DFT results

[HSE06] Be4Si3CN8 (space group No. 5) (remark: doubtful: it includes the strain energy of another functional's geometry): BeCN2–BeSiN2 mixing energy (I-42d endmembers as reference) = 116.6 meV per atom